Relaxed structures from a DFT study of Bi on Mg's site in MgZn3Se4 (P-43m)

They can include metastable forms and reference structures, such as a clean host or a free molecule. Learned potentials proposed many of the starting structures, and made any amorphous part.

A periodic cell (BiMg5Se24Zn18, charge +1), relaxed in HSE06:
48
Lattice="-5.7376 -5.7376 5.7376 -5.7376 5.7376 5.7376 -5.7376 0 -11.4751" pbc="T T T"
Se -7.193 1.433 -7.224
Zn -8.549 -2.814 -5.768
Mg -5.728 -0.012 -5.751
Zn -8.555 2.799 -5.704
Se -7.186 -1.447 -4.271
Se -10.016 1.449 -4.28
Se -9.882 -4.15 -4.144
Zn -8.608 -0.01 -2.872
Zn -2.946 -0.043 -2.947
Zn -5.748 2.855 -2.875
Zn -11.504 -2.815 -2.814
Zn -11.437 2.798 -2.816
Se -7.195 -4.258 -1.45
Se -4.283 -1.476 -1.48
Se -10.015 -1.442 -1.453
Se -7.217 1.467 -1.485
Se -10.01 4.257 -1.471
Se -12.951 1.433 -1.446
Zn -8.616 -2.864 -0.01
Mg -11.475 -0.008 0.028
Mg -5.762 -0.008 -0.044
Bi -0.011 -0.005 -0.008
Zn -8.616 2.842 -0.01
Se -10.036 -4.258 1.431
Se -7.221 -1.444 1.436
Se -4.282 1.433 1.428
Se -12.951 -1.478 1.464
Se -10.016 1.466 1.466
Se -7.222 4.257 1.453
Zn -5.726 -2.815 2.796
Zn -5.793 2.799 2.799
Zn -14.286 -0.042 2.928
Zn -8.626 -0.01 2.854
Zn -2.934 0.018 2.905
Zn -11.482 2.857 2.855
Se -7.352 -4.148 4.125
Se -4.158 4.121 4.138
Se -4.3 -1.481 4.283
Se -10.047 -1.447 4.253
Se -7.217 1.45 4.262
Zn -8.685 -2.815 5.748
Mg -11.506 -0.011 5.734
Mg -5.75 0.002 5.729
Zn -8.678 2.801 5.685
Se -7.196 -1.483 7.176
Se -10.04 1.433 7.206
Se -7.339 4.119 7.322
Zn -8.562 0.016 8.552

A periodic cell (BiMg5Se24Zn18, net moment 1 μB), relaxed in HSE06 with forces of up to 0.15 eV/Å left:
48
Lattice="-5.7376 -5.7376 5.7376 -5.7376 5.7376 5.7376 -5.7376 0 -11.4751" pbc="T T T"
Se -7.209 1.395 -7.222
Mg -5.73 -0.027 -5.763
Zn -8.573 -2.839 -5.728
Zn -8.575 2.747 -5.69
Se -7.179 -1.441 -4.253
Se -10.039 1.43 -4.248
Se -9.82 -4.086 -3.995
Zn -5.763 -2.888 -2.853
Zn -2.981 -0.066 -2.929
Zn -8.626 -0.021 -2.859
Zn -11.537 2.852 -2.887
Zn -5.766 2.858 -2.873
Zn -11.539 -2.824 -2.781
Se -4.284 -1.515 -1.458
Se -12.969 1.438 -1.451
Se -7.229 1.464 -1.479
Se -10.029 4.212 -1.461
Se -7.204 -4.269 -1.409
Se -10.036 -1.432 -1.42
Mg -5.756 -0.014 -0.061
Zn -8.632 -2.859 0.01
Mg -11.506 0.01 0.037
Zn -8.632 2.831 0.008
Se -10.063 -4.266 1.431
Se -7.23 -1.423 1.429
Se -4.29 1.394 1.435
Se -12.975 -1.486 1.466
Se -10.036 1.459 1.488
Se -7.233 4.237 1.474
Zn -5.757 -2.827 2.816
Zn -2.854 -0.079 2.818
Zn -5.814 2.738 2.814
Zn -8.643 -0.024 2.874
Zn -14.303 -0.07 2.971
Se -7.49 -4.079 4.058
Se -4.109 3.98 4.079
Se -4.277 -1.491 4.264
Se -10.087 -1.441 4.272
Se -7.25 1.425 4.285
Bi -5.368 -5.346 5.34
Mg -5.725 -0.01 5.707
Zn -8.718 -2.824 5.777
Mg -11.506 0.001 5.784
Zn -8.6 2.857 5.783
Se -7.182 -1.491 7.159
Se -10.024 1.444 7.228
Se -7.184 4.248 7.172
Zn -8.58 -0.031 8.574

A periodic cell (BiMg5Se24Zn18, charge -1), relaxed in HSE06:
48
Lattice="-5.7376 -5.7376 5.7376 -5.7376 5.7376 5.7376 -5.7376 0 -11.4751" pbc="T T T"
Zn -8.571 0.061 -8.557
Se -9.81 4.047 -7.377
Se -9.967 -1.38 -7.157
Se -7.116 1.491 -7.211
Zn -8.599 -2.812 -5.654
Mg -11.474 0.049 -5.733
Mg -5.638 0.098 -5.699
Zn -8.503 2.837 -5.688
Se -7.145 -1.385 -4.286
Se -9.988 1.489 -4.262
Se -9.958 -4.172 -4.225
Se -12.892 -1.39 -4.23
Se -13.131 4.042 -4.071
Zn -5.791 -2.887 -2.903
Zn -11.375 -2.81 -2.857
Zn -8.568 0.021 -2.871
Zn -14.292 0.048 -2.834
Zn -11.426 2.839 -2.789
Zn -2.312 -0.627 -2.313
Se -7.174 1.525 -1.531
Se -9.999 4.31 -1.466
Se -7.239 -4.208 -1.436
Se -4.353 -1.578 -1.423
Se -9.983 -1.372 -1.436
Se -12.946 1.494 -1.392
Mg -5.716 0.066 -0.087
Zn -8.634 2.838 -0.061
Mg -11.488 0.01 0.034
Zn -8.664 -2.834 0.059
Se -7.187 -1.339 1.395
Se -4.172 1.43 1.375
Se -7.165 4.158 1.377
Se -9.926 -4.272 1.52
Se -12.95 -1.421 1.503
Se -10.016 1.486 1.461
Zn -11.39 -2.847 2.789
Zn -5.694 2.761 2.761
Zn -5.708 -2.672 2.862
Zn -8.603 0.015 2.868
Zn -14.366 0.093 2.867
Se -7.454 -3.845 4.017
Se -10.08 -1.343 4.28
Se -7.208 1.485 4.271
Bi -6.176 5.435 5.306
Zn -8.616 -2.676 5.763
Mg -11.555 0.063 5.762
Zn -8.725 2.751 5.785
Se -10.101 1.421 7.316

A periodic cell (BiMg5Se24Zn18, net moment 1 μB), relaxed in HSE06:
48
Lattice="-5.7376 -5.7376 5.7376 -5.7376 5.7376 5.7376 -5.7376 0 -11.4751" pbc="T T T"
Se -7.21 1.44 -7.241
Zn -8.523 -2.826 -5.788
Mg -5.734 0.002 -5.795
Zn -8.638 2.861 -5.803
Se -7.153 -1.44 -4.286
Se -9.988 1.426 -4.303
Se -9.761 -4.087 -4.079
Zn -2.922 -0.064 -2.991
Zn -8.595 -0.017 -2.889
Zn -5.732 2.851 -2.906
Zn -11.483 -2.826 -2.831
Zn -11.421 2.74 -2.83
Se -4.255 -1.481 -1.486
Se -7.197 1.462 -1.506
Se -10.007 4.242 -1.484
Se -7.17 -4.265 -1.449
Se -10.013 -1.419 -1.446
Se -12.948 1.395 -1.45
Mg -5.727 0.01 -0.061
Zn -8.602 -2.855 -0.032
Mg -11.486 -0.012 0.046
Zn -8.602 2.835 -0.026
Se -10.028 -4.267 1.388
Se -12.955 -1.513 1.44
Se -7.196 -1.43 1.399
Se -4.26 1.431 1.422
Se -7.198 4.215 1.439
Se -10.008 1.465 1.458
Zn -5.694 -2.823 2.759
Zn -8.607 -0.017 2.837
Zn -14.259 -0.061 2.914
Zn -2.913 -0.033 2.88
Zn -5.687 2.848 2.859
Zn -11.466 2.861 2.854
Se -7.392 -4.1 3.989
Se -10.051 -1.441 4.235
Se -7.187 1.429 4.225
Se -4.313 -1.488 4.297
Se -4.323 4.257 4.288
Zn -8.653 -2.842 5.703
Mg -11.499 -0.024 5.744
Mg -5.772 -0.011 5.75
Zn -8.649 2.752 5.665
Bi -6.125 -5.347 6.111
Se -7.217 -1.489 7.189
Se -10.02 1.399 7.198
Se -7.376 3.991 7.368
Zn -8.645 -0.075 8.636

A periodic cell (BiMg5Se24Zn18, charge +3), relaxed in HSE06:
48
Lattice="-5.7376 -5.7376 5.7376 -5.7376 5.7376 5.7376 -5.7376 0 -11.4751" pbc="T T T"
Se -7.207 1.481 -7.178
Zn -8.504 -2.782 -5.827
Mg -5.736 0.004 -5.691
Zn -8.523 2.809 -5.601
Se -12.947 -1.464 -4.264
Se -7.215 -1.476 -4.257
Se -10.006 1.438 -4.275
Se -9.943 -4.215 -4.219
Zn -2.971 -0.122 -2.964
Zn -8.588 -0.003 -2.851
Zn -11.546 -2.784 -2.774
Zn -11.336 2.81 -2.798
Zn -5.737 2.843 -2.846
Se -7.212 -4.26 -1.493
Se -15.684 -1.511 -1.524
Se -9.981 -1.484 -1.473
Se -4.323 -1.454 -1.465
Se -12.908 1.479 -1.481
Se -7.215 1.472 -1.47
Se -10.013 4.292 -1.432
Zn -8.606 -2.9 -0.004
Mg -11.42 0.006 -0.007
Mg -5.793 0.004 0.002
Zn -8.604 2.847 -0.002
Se -7.197 4.292 1.428
Se -9.998 -4.261 1.488
Se -12.888 -1.455 1.46
Se -7.232 -1.486 1.468
Se -1.523 -1.51 1.515
Se -9.995 1.473 1.464
Se -4.302 1.478 1.474
Zn -5.662 -2.783 2.765
Zn -8.623 -0.003 2.845
Zn -11.473 2.844 2.84
Zn -5.869 2.811 2.792
Zn -2.941 0.113 2.94
Zn -14.238 -0.123 2.959
Se -7.266 -4.215 4.212
Se -9.998 -1.473 4.252
Se -4.264 -1.462 4.257
Se -7.203 1.439 4.267
Zn -8.685 2.811 5.592
Bi -5.735 -5.723 5.732
Mg -11.475 0.007 5.688
Mg -5.737 0.003 5.734
Zn -8.707 -2.783 5.818
Se -10.001 1.483 7.171
Zn -8.53 0.112 8.526

A periodic cell (BiMg5Se24Zn18, charge -3), relaxed in HSE06:
48
Lattice="-5.7376 -5.7376 5.7376 -5.7376 5.7376 5.7376 -5.7376 0 -11.4751" pbc="T T T"
Zn -8.284 0.027 -8.719
Se -9.543 -1.352 -7.191
Se -7.026 1.467 -7.175
Se -10.148 4.248 -6.983
Zn -8.676 2.741 -5.825
Mg -5.609 -0.029 -5.696
Zn -8.504 -2.926 -5.638
Se -10.051 1.267 -4.363
Se -9.999 -4.304 -4.316
Se -7.065 -1.499 -4.206
Se -13.022 -1.456 -4.018
Zn -11.47 2.766 -2.985
Zn -11.364 -2.877 -2.906
Zn -8.573 -0.04 -2.907
Zn -14.441 -0.103 -2.583
Zn -2.783 -0.001 -2.632
Se -7.2 1.487 -1.56
Se -9.962 -1.465 -1.465
Se -10.006 4.164 -1.487
Se -4.271 -1.657 -1.426
Se -12.885 1.435 -1.427
Mg -5.543 0.144 -0.198
Zn -8.557 -2.885 -0.033
Mg -11.458 -0.056 0.015
Zn -8.613 2.762 0.032
Se -7.131 -1.287 1.087
Se -12.999 -1.522 1.396
Se -9.912 -4.259 1.535
Se -9.96 1.309 1.522
Se -7.284 4.161 1.54
Se -4.416 1.362 1.719
Zn -5.317 -2.435 2.568
Zn -11.488 -2.811 2.824
Zn -14.411 -0.032 2.806
Zn -11.431 2.713 2.908
Zn -8.504 -0.325 2.988
Zn -5.801 2.857 3.073
Se -7.03 -2.267 4.145
Se -12.977 1.365 4.27
Se -10.206 -1.507 4.411
Se -7.248 1.337 4.363
Bi -6.902 -4.853 5.024
Mg -5.818 -0.406 5.609
Mg -11.603 -0.034 5.87
Zn -8.585 2.739 5.854
Zn -8.664 -3.05 6.049
Se -7.074 4.218 7.061
Se -10.027 1.363 7.316

A periodic cell (BiMg5Se24Zn18, charge -2, net moment 1 μB), relaxed in HSE06 with forces of up to 0.10 eV/Å left:
48
Lattice="-5.7376 -5.7376 5.7376 -5.7376 5.7376 5.7376 -5.7376 0 -11.4751" pbc="T T T"
Zn -8.432 -0.046 -8.66
Se -9.882 -1.37 -7.156
Se -7.098 1.43 -7.21
Se -9.964 4.117 -7.138
Mg -11.467 -0.006 -5.73
Mg -5.634 0.032 -5.7
Zn -8.536 2.784 -5.732
Zn -8.616 -2.903 -5.643
Se -7.141 -1.46 -4.281
Se -9.966 -4.298 -4.223
Se -12.891 -1.381 -4.151
Se -9.967 1.415 -4.246
Se -12.879 4.104 -4.217
Zn -11.371 -2.893 -2.867
Zn -8.554 -0.04 -2.874
Zn -11.454 2.775 -2.811
Zn -14.395 -0.058 -2.704
Zn -2.398 -0.64 -2.394
Se -7.151 1.489 -1.568
Se -7.283 -4.239 -1.412
Se -4.355 -1.681 -1.388
Se -9.996 -1.417 -1.443
Se -12.955 1.442 -1.379
Se -9.996 4.223 -1.445
Mg -5.607 0.118 -0.14
Zn -8.6 2.769 -0.059
Mg -11.492 -0.026 0.038
Zn -8.657 -2.824 0.083
Se -7.163 -1.236 1.285
Se -4.108 1.446 1.404
Se -7.129 4.063 1.382
Se -9.931 -4.308 1.522
Se -12.95 -1.477 1.487
Se -10.02 1.449 1.461
Zn -11.375 -2.834 2.802
Zn -5.647 -2.556 2.823
Zn -14.362 0.002 2.894
Zn -8.594 -0.008 2.879
Zn -11.538 2.787 2.867
Zn -5.6 2.765 2.86
Se -7.679 -3.331 3.773
Se -10.186 -1.246 4.306
Se -7.19 1.451 4.282
Bi -6.446 -5.373 5.07
Zn -8.642 -2.569 5.81
Mg -11.604 0.119 5.866
Zn -8.611 2.756 5.872
Se -10.064 1.443 7.368

A periodic cell (BiMg5Se24Zn18, charge +3), relaxed in DD-RSH-CAM:
48
Lattice="-5.7376 -5.7376 5.7376 -5.7376 5.7376 5.7376 -5.7376 0 -11.4751" pbc="T T T"
Se -7.2 1.471 -7.173
Zn -8.499 -2.782 -5.827
Mg -5.737 0.006 -5.689
Zn -8.521 2.805 -5.6
Se -7.208 -1.467 -4.262
Se -10.015 1.431 -4.283
Se -9.951 -4.226 -4.227
Zn -2.974 -0.122 -2.966
Zn -8.588 0 -2.851
Zn -11.547 -2.783 -2.77
Zn -11.336 2.806 -2.795
Zn -5.738 2.846 -2.848
Se -7.205 -4.264 -1.487
Se -15.693 -1.503 -1.516
Se -9.986 -1.476 -1.467
Se -4.329 -1.445 -1.454
Se -12.903 1.468 -1.473
Se -7.209 1.469 -1.464
Se -10.023 4.301 -1.426
Zn -8.607 -2.899 -0.004
Mg -11.417 0.006 -0.006
Mg -5.796 0.005 0.002
Zn -8.604 2.852 -0.002
Se -12.882 -1.446 1.449
Se -7.187 4.302 1.422
Se -10.005 -4.265 1.481
Se -7.226 -1.478 1.462
Se -1.513 -1.503 1.506
Se -10.001 1.47 1.458
Se -4.306 1.467 1.465
Zn -5.661 -2.782 2.762
Zn -8.622 0.001 2.845
Zn -11.472 2.846 2.842
Zn -5.87 2.808 2.789
Zn -2.944 0.113 2.944
Zn -14.236 -0.124 2.961
Se -7.257 -4.226 4.22
Se -10.005 -1.465 4.257
Se -4.272 -1.461 4.266
Se -7.194 1.432 4.276
Zn -8.688 2.807 5.592
Bi -5.735 -5.725 5.731
Mg -11.475 0.009 5.685
Mg -5.737 -0.001 5.735
Zn -8.711 -2.783 5.818
Se -7.201 -1.463 7.202
Se -10.008 1.473 7.166
Zn -8.526 0.112 8.522

A periodic cell (BiMg5Se24Zn18, charge +2, net moment 1 μB), relaxed in DD-RSH-CAM:
48
Lattice="-5.7376 -5.7376 5.7376 -5.7376 5.7376 5.7376 -5.7376 0 -11.4751" pbc="T T T"
Se -7.187 1.454 -7.193
Zn -8.518 -2.794 -5.794
Mg -5.727 0.001 -5.717
Zn -8.53 2.81 -5.651
Se -7.189 -1.45 -4.266
Se -10.014 1.444 -4.283
Se -9.908 -4.179 -4.18
Zn -2.952 -0.072 -2.951
Zn -8.594 0.002 -2.86
Zn -14.272 0.072 -2.936
Zn -5.739 2.857 -2.858
Zn -11.521 -2.797 -2.791
Zn -11.382 2.811 -2.805
Se -7.191 -4.259 -1.462
Se -9.999 -1.451 -1.456
Se -4.302 -1.45 -1.461
Se -12.916 1.453 -1.454
Se -7.205 1.47 -1.469
Se -10.013 4.289 -1.443
Zn -8.605 -2.874 -0.004
Mg -11.438 0.004 0.014
Mg -5.774 0.004 -0.02
Zn -8.604 2.854 -0.003
Se -4.293 1.451 1.446
Se -7.196 4.288 1.438
Se -10.019 -4.258 1.456
Se -12.908 -1.451 1.455
Se -7.213 -1.452 1.45
Se -10.004 1.471 1.462
Zn -5.689 -2.796 2.784
Zn -5.825 2.81 2.798
Zn -14.258 -0.071 2.944
Zn -8.616 0.003 2.854
Zn -2.937 0.071 2.929
Zn -11.47 2.857 2.852
Se -7.304 -4.178 4.174
Se -4.284 -1.464 4.281
Se -10.022 -1.448 4.261
Se -7.196 1.444 4.277
Zn -8.678 2.811 5.643
Mg -11.484 0.002 5.713
Mg -5.737 0.006 5.735
Bi -5.736 5.734 5.733
Zn -8.692 -2.795 5.788
Se -7.189 -1.466 7.188
Se -10.021 1.455 7.187
Se -7.301 4.173 7.297
Se -9.906 -1.566 9.907

A periodic cell (BiMg5Se24Zn18, charge +1), relaxed in DD-RSH-CAM:
48
Lattice="-5.7376 -5.7376 5.7376 -5.7376 5.7376 5.7376 -5.7376 0 -11.4751" pbc="T T T"
Se -7.184 1.424 -7.222
Zn -8.544 -2.81 -5.768
Mg -5.727 -0.012 -5.751
Zn -8.549 2.793 -5.703
Se -7.178 -1.439 -4.275
Se -10.023 1.443 -4.287
Se -9.876 -4.144 -4.138
Zn -2.951 -0.042 -2.951
Zn -8.608 -0.008 -2.872
Zn -5.749 2.856 -2.875
Zn -11.504 -2.81 -2.809
Zn -11.437 2.792 -2.81
Se -4.288 -1.469 -1.473
Se -7.212 1.462 -1.48
Se -10.016 4.263 -1.466
Se -7.187 -4.261 -1.443
Se -10.019 -1.433 -1.444
Se -12.947 1.424 -1.437
Zn -8.616 -2.863 -0.01
Mg -11.474 -0.008 0.03
Mg -5.763 -0.008 -0.046
Bi -0.011 -0.004 -0.007
Zn -8.616 2.842 -0.009
Se -10.044 -4.262 1.423
Se -7.217 -1.435 1.427
Se -4.286 1.424 1.418
Se -7.216 4.263 1.447
Se -12.946 -1.471 1.457
Se -10.022 1.461 1.46
Zn -5.726 -2.81 2.791
Zn -5.794 2.794 2.793
Zn -14.281 -0.041 2.933
Zn -8.625 -0.008 2.854
Zn -2.94 0.019 2.91
Zn -11.481 2.858 2.855
Se -7.358 -4.142 4.118
Se -4.15 4.113 4.13
Se -4.309 -1.479 4.292
Se -10.056 -1.438 4.257
Se -7.21 1.444 4.269
Zn -8.69 -2.81 5.748
Mg -11.507 -0.011 5.734
Mg -5.75 0.002 5.73
Zn -8.684 2.795 5.685
Se -7.187 -1.481 7.166
Se -10.049 1.423 7.204
Se -7.347 4.111 7.33
Zn -8.556 0.017 8.546

A periodic cell (BiMg5Se24Zn18, net moment 1 μB), relaxed in DD-RSH-CAM with forces of up to 0.18 eV/Å left:
48
Lattice="-5.7376 -5.7376 5.7376 -5.7376 5.7376 5.7376 -5.7376 0 -11.4751" pbc="T T T"
Se -7.2 1.387 -7.214
Mg -5.73 -0.032 -5.763
Zn -8.572 -2.839 -5.729
Zn -8.574 2.746 -5.689
Se -7.174 -1.435 -4.257
Se -10.045 1.421 -4.256
Se -9.822 -4.088 -3.993
Zn -5.762 -2.887 -2.854
Zn -2.982 -0.063 -2.929
Zn -8.626 -0.02 -2.857
Zn -11.535 2.85 -2.886
Zn -5.765 2.86 -2.874
Zn -11.54 -2.819 -2.778
Se -4.289 -1.509 -1.453
Se -7.221 1.459 -1.472
Se -10.035 4.216 -1.455
Se -7.196 -4.275 -1.402
Se -10.04 -1.426 -1.412
Se -12.961 1.431 -1.444
Mg -5.757 -0.018 -0.063
Zn -8.632 -2.859 0.011
Mg -11.506 0.008 0.036
Zn -8.631 2.831 0.01
Se -10.071 -4.274 1.422
Se -7.225 -1.416 1.422
Se -4.299 1.387 1.424
Se -12.97 -1.479 1.459
Se -10.043 1.451 1.481
Se -7.227 4.244 1.47
Zn -5.758 -2.825 2.816
Zn -2.857 -0.072 2.819
Zn -5.815 2.737 2.813
Zn -8.644 -0.025 2.874
Zn -14.301 -0.071 2.975
Se -7.488 -4.081 4.063
Se -4.108 3.98 4.079
Se -4.282 -1.485 4.27
Se -10.096 -1.433 4.278
Se -7.244 1.416 4.291
Bi -5.362 -5.339 5.329
Mg -5.725 -0.012 5.706
Zn -8.721 -2.819 5.778
Mg -11.506 0 5.785
Zn -8.602 2.855 5.78
Se -7.175 -1.485 7.151
Se -10.031 1.438 7.221
Se -7.185 4.25 7.172
Zn -8.579 -0.029 8.572

A periodic cell (BiMg5Se24Zn18, charge -1), relaxed in DD-RSH-CAM with forces of up to 0.15 eV/Å left:
48
Lattice="-5.7376 -5.7376 5.7376 -5.7376 5.7376 5.7376 -5.7376 0 -11.4751" pbc="T T T"
Zn -8.568 0.065 -8.556
Se -9.815 4.051 -7.372
Se -9.975 -1.371 -7.152
Se -7.106 1.484 -7.201
Zn -8.599 -2.807 -5.657
Mg -11.475 0.05 -5.733
Mg -5.627 0.101 -5.696
Zn -8.5 2.838 -5.685
Se -7.134 -1.37 -4.299
Se -9.994 1.481 -4.268
Se -9.959 -4.174 -4.229
Se -12.883 -1.384 -4.236
Se -13.126 4.044 -4.077
Zn -5.798 -2.886 -2.908
Zn -11.375 -2.809 -2.855
Zn -8.569 0.017 -2.869
Zn -14.29 0.053 -2.833
Zn -11.425 2.836 -2.788
Zn -2.35 -0.587 -2.352
Se -7.167 1.522 -1.529
Se -10.004 4.318 -1.461
Se -7.233 -4.211 -1.425
Se -4.367 -1.566 -1.421
Se -9.989 -1.367 -1.418
Se -12.939 1.49 -1.38
Mg -5.719 0.071 -0.09
Zn -8.639 2.834 -0.063
Mg -11.49 0.011 0.039
Zn -8.666 -2.844 0.072
Se -7.18 -1.333 1.385
Se -4.181 1.422 1.369
Se -7.163 4.168 1.363
Se -9.908 -4.309 1.538
Se -12.937 -1.419 1.504
Se -10.023 1.479 1.46
Zn -11.377 -2.857 2.79
Zn -5.7 2.767 2.762
Zn -5.707 -2.673 2.855
Zn -8.601 0.013 2.87
Zn -14.363 0.095 2.868
Se -7.45 -3.861 4.021
Se -10.088 -1.338 4.288
Se -7.201 1.481 4.276
Bi -6.178 5.412 5.304
Zn -8.62 -2.678 5.766
Mg -11.555 0.065 5.761
Zn -8.724 2.756 5.778
Se -10.107 1.414 7.307

A periodic cell (BiMg5Se24Zn18, charge -2, net moment 1 μB), relaxed in DD-RSH-CAM with forces of up to 0.10 eV/Å left:
48
Lattice="-5.7376 -5.7376 5.7376 -5.7376 5.7376 5.7376 -5.7376 0 -11.4751" pbc="T T T"
Zn -8.399 -0.03 -8.662
Se -7.063 1.412 -7.164
Se -9.852 -1.351 -7.149
Se -9.994 4.134 -7.104
Mg -11.475 -0.036 -5.729
Mg -5.623 -0.026 -5.684
Zn -8.55 2.771 -5.722
Zn -8.633 -2.925 -5.642
Se -9.993 -4.361 -4.261
Se -7.144 -1.484 -4.278
Se -12.852 4.147 -4.267
Se -9.977 1.379 -4.242
Se -4.154 1.368 -4.173
Se -12.874 -1.373 -4.104
Zn -11.352 -2.934 -2.871
Zn -8.562 -0.079 -2.851
Zn -11.47 2.775 -2.84
Zn -14.412 -0.047 -2.679
Zn -2.619 -0.311 -2.621
Se -7.147 1.457 -1.557
Se -7.276 -4.275 -1.414
Se -4.337 -1.649 -1.417
Se -9.995 -1.466 -1.404
Se -12.939 1.435 -1.371
Se -9.996 4.204 -1.449
Mg -5.585 0.109 -0.144
Mg -11.487 -0.04 0.036
Zn -8.587 2.766 -0.048
Zn -8.597 -2.852 0.099
Se -7.138 -1.231 1.265
Se -4.129 1.445 1.425
Se -7.154 4.083 1.402
Se -12.911 -1.516 1.483
Se -10.018 1.424 1.46
Zn -5.588 -2.541 2.794
Zn -11.359 -2.86 2.86
Zn -14.355 -0.027 2.873
Zn -8.585 -0.038 2.893
Zn -11.523 2.776 2.88
Zn -5.633 2.785 2.883
Se -7.65 -3.164 3.81
Se -10.204 -1.242 4.337
Se -7.184 1.429 4.295
Bi -6.532 -5.335 4.939
Zn -8.598 2.791 5.835
Zn -8.662 -2.548 5.88
Mg -11.62 0.102 5.885
Se -10.052 1.441 7.336

A periodic cell (BiMg5Se24Zn18, charge -3), relaxed in DD-RSH-CAM:
48
Lattice="-5.7376 -5.7376 5.7376 -5.7376 5.7376 5.7376 -5.7376 0 -11.4751" pbc="T T T"
Zn -8.279 0.041 -8.736
Se -9.544 -1.34 -7.192
Se -7.015 1.459 -7.167
Se -10.152 4.25 -6.972
Zn -8.677 2.732 -5.824
Mg -5.607 -0.033 -5.696
Zn -8.503 -2.923 -5.64
Se -10.062 1.249 -4.373
Se -9.992 -4.308 -4.313
Se -7.054 -1.494 -4.21
Se -13.021 -1.442 -4.018
Zn -11.468 2.765 -2.991
Zn -11.366 -2.877 -2.909
Zn -8.574 -0.041 -2.908
Zn -14.449 -0.094 -2.576
Zn -2.781 0.008 -2.629
Se -7.194 1.484 -1.557
Se -9.968 -1.459 -1.456
Se -10.012 4.163 -1.479
Se -4.272 -1.649 -1.421
Se -12.874 1.433 -1.421
Mg -5.545 0.144 -0.202
Zn -8.556 -2.888 -0.03
Mg -11.459 -0.057 0.014
Zn -8.614 2.755 0.035
Se -7.123 -1.281 1.08
Se -12.992 -1.52 1.387
Se -9.916 -4.27 1.531
Se -9.962 1.291 1.522
Se -7.285 4.17 1.536
Se -4.43 1.36 1.709
Zn -5.316 -2.42 2.562
Zn -11.484 -2.811 2.823
Zn -14.407 -0.039 2.81
Zn -11.429 2.709 2.909
Zn -8.506 -0.33 2.987
Zn -5.806 2.863 3.076
Se -7.041 -2.266 4.145
Se -12.971 1.356 4.279
Se -10.216 -1.5 4.425
Se -7.244 1.326 4.365
Bi -6.882 -4.846 5.037
Mg -5.823 -0.416 5.602
Mg -11.607 -0.033 5.875
Zn -8.584 2.733 5.852
Zn -8.675 -3.032 6.045
Se -7.068 4.22 7.048
Se -10.04 1.358 7.314

A periodic cell (BiMg5Se24Zn18, net moment 1 μB), relaxed in DD-RSH-CAM with forces of up to 0.15 eV/Å left:
48
Lattice="-5.7376 -5.7376 5.7376 -5.7376 5.7376 5.7376 -5.7376 0 -11.4751" pbc="T T T"
Se -7.204 1.433 -7.237
Zn -8.516 -2.821 -5.792
Mg -5.734 0.003 -5.795
Zn -8.637 2.86 -5.804
Se -7.144 -1.433 -4.291
Se -9.992 1.418 -4.312
Se -9.748 -4.078 -4.072
Zn -2.926 -0.065 -2.998
Zn -8.594 -0.017 -2.889
Zn -5.73 2.85 -2.906
Zn -11.483 -2.823 -2.828
Zn -11.417 2.733 -2.825
Se -4.26 -1.474 -1.479
Se -7.191 1.456 -1.501
Se -10.013 4.248 -1.479
Se -7.163 -4.269 -1.441
Se -10.019 -1.412 -1.438
Se -12.942 1.387 -1.443
Mg -5.728 0.011 -0.062
Zn -8.602 -2.856 -0.033
Mg -11.485 -0.013 0.048
Zn -8.603 2.833 -0.027
Se -10.034 -4.272 1.38
Se -12.949 -1.51 1.434
Se -7.191 -1.422 1.39
Se -4.264 1.424 1.414
Se -7.192 4.218 1.432
Se -10.014 1.459 1.454
Zn -5.69 -2.817 2.752
Zn -8.607 -0.017 2.836
Zn -14.253 -0.063 2.919
Zn -2.916 -0.031 2.883
Zn -5.687 2.846 2.857
Zn -11.466 2.861 2.855
Se -7.399 -4.092 3.975
Se -10.058 -1.435 4.24
Se -7.179 1.422 4.228
Se -4.321 -1.482 4.305
Se -4.329 4.263 4.294
Zn -8.655 -2.84 5.703
Mg -11.499 -0.025 5.744
Zn -8.653 2.745 5.661
Mg -5.773 -0.011 5.75
Bi -6.133 -5.341 6.119
Se -7.211 -1.484 7.182
Se -10.026 1.39 7.193
Se -7.386 3.975 7.379
Zn -8.643 -0.073 8.635

A periodic cell (BiMg5Se24Zn18, charge -2, net moment 1 μB), relaxed in HSE06 with forces of up to 0.13 eV/Å left:
48
Lattice="-5.7376 -5.7376 5.7376 -5.7376 5.7376 5.7376 -5.7376 0 -11.4751" pbc="T T T"
Zn -8.404 -0.04 -8.658
Se -7.076 1.418 -7.179
Se -9.846 -1.363 -7.146
Se -9.987 4.133 -7.109
Mg -11.475 -0.042 -5.729
Mg -5.62 -0.016 -5.679
Zn -8.55 2.772 -5.727
Zn -8.626 -2.927 -5.636
Se -10.011 -4.354 -4.274
Se -7.15 -1.486 -4.266
Se -12.852 4.146 -4.259
Se -9.974 1.389 -4.242
Se -4.136 1.365 -4.156
Se -12.875 -1.383 -4.101
Zn -11.35 -2.932 -2.865
Zn -8.562 -0.068 -2.858
Zn -11.472 2.775 -2.839
Zn -14.408 -0.055 -2.683
Zn -2.612 -0.329 -2.615
Se -7.15 1.464 -1.559
Se -9.992 4.204 -1.46
Se -7.282 -4.271 -1.42
Se -4.33 -1.665 -1.423
Se -9.982 -1.461 -1.418
Se -12.95 1.439 -1.38
Mg -5.578 0.109 -0.146
Zn -8.593 2.762 -0.054
Mg -11.489 -0.041 0.032
Zn -8.605 -2.852 0.098
Se -7.142 -1.235 1.27
Se -4.125 1.454 1.437
Se -7.161 4.066 1.403
Se -12.93 -1.509 1.488
Se -10.018 1.428 1.463
Zn -11.366 -2.858 2.846
Zn -5.577 -2.536 2.799
Zn -14.371 -0.015 2.865
Zn -8.588 -0.035 2.889
Zn -11.525 2.773 2.881
Zn -5.631 2.787 2.887
Se -7.622 -3.138 3.84
Se -10.203 -1.248 4.328
Se -7.187 1.429 4.29
Bi -6.545 -5.359 4.922
Zn -8.59 2.79 5.84
Zn -8.662 -2.543 5.89
Mg -11.62 0.104 5.89
Se -10.04 1.451 7.342
